Simulation summary

DFT (r2SCAN) run on LiAl3As2Se2 in P-4m2, no. 115 finished: frequency of the lowest Γ-point optical mode (negative values denote imaginary frequencies) = 67.23 cm-1, average high-frequency dielectric constant = 6.091, directionally averaged long-wavelength refractive index = 2.468, birefringence Δn (n_e − n_o) = -0.152
DFT (PBEsol) run on MgBeCd4Se2Te4 in C2, no. 5, +2% uniaxial strain parallel to [010] finished: frequency of the lowest Γ-point optical mode (negative values denote imaginary frequencies) = 34.51 cm-1
vdW-DF-cx run on RuNiCu in P4mm finished: computed VBM–CBM gap = 0.0 eV
HSE06+D3(BJ) run on V4Se4BrCl3 in Cm, no. 8 finished: net magnetic moment μ = 0.7 μB per atom
PET-OMat-S (machine-learned potential) run on CuBiSe2 in R3m, no. 160 finished: formation energy per atom = -0.2 eV/atom [experimental value: CuBiSe2 (phase not stated): formation enthalpy = -105.9 kJ/mol (298 K, EMF)]
r2SCAN+rVV10 run on CsCl-type CoFe, -1.2% (110) biaxial strain finished: computed VBM–CBM gap = 0.0 eV [experimental value: unstrained CoFe (phase not stated): band gap = 0 eV (metallic, no gap)]
DFT (LDA) run on ZrSi2O6 in P-31m, on the lattice of ZrGe2O6 finished: computed minimum direct energy gap = 3.112 eV
r2SCAN+SOC run on LaCuIn3 in Fmm2, no. 42 finished: density of states within about 0.4 eV of the Fermi energy = 0.320 states/eV per atom
OFR2 run on Zr2Ta2SiGe in Imma, no. 74, (001) in-plane biaxial strain of +2%, no out-of-plane cell relaxation finished: density of states within about 0.4 eV of the Fermi energy = 0.462 states/eV per atom
PET-OMAD-S (machine-learned potential) run on ZrAuGe2 in P4/mmm, no. 123 (remark: without LO-TO splitting) finished: highest phonon wavenumber at q = 0 (without LO–TO splitting) = 216 cm-1
vdW-DF run on ZrSi2C3 in Imm2, no. 44, +1.5% uniaxial strain parallel to [010] finished: strain energy per atom = 1.837 meV atom⁻¹, uniaxial tensile stress (negative in compression) = 3.040 GPa
WC run on Sr2AlO3H in I4mm, no. 107, 3 GPa finished: computed VBM–CBM gap = 3.7 eV
r2SCAN+rVV10 run on WNi2Pd2 in Cm, no. 8 finished: density of states within about 0.4 eV of the Fermi energy = 0.822 states/eV per atom, energy of mixing ΔE_mix (reference states: WPd4 and WNi4, both in space group I4/m) = 61.97 meV atom⁻¹
DFT (PBEsol) run on Sr5Te3SSe in Cm, no. 8 finished: harmonic mean of the directional hole effective masses = 0.377 m₀, Voigt–Reuss–Hill shear modulus = 24.97 GPa, Young's modulus E in the Hill approximation = 61.94 GPa, max. Γ phonon freq. (computed cell) = 186.4 cm-1, energy of mixing ΔE_mix (reference states: Sr5S4Se and Sr5Te4Se, both in space group C2/m) = 21.09 meV atom⁻¹, Poisson's ratio (Voigt–Reuss–Hill average) = 0.240
r2SCAN+rVV10 run on Sc2ZrN2 in R-3m finished: computed VBM–CBM gap = 0.0 eV
hybrid DFT (HSE06) run on Rb2LiAlF6 in P-3m1, no. 164, (11-20) in-plane biaxial strain of -3%, no out-of-plane cell relaxation (remark: without LO-TO splitting) finished: highest phonon wavenumber at q = 0 (without LO–TO splitting) = 732 cm-1